Calculated properties

| Formula | System | Method | Work function [eV] |
|---|---|---|---|
| Fe₂CoPdNi₂ | thin film exposing the (100) face, film thickness ~11 Å, plane indexed on the ordered lattice, Au replacing the outermost Ni atoms | HSE | 4.22 |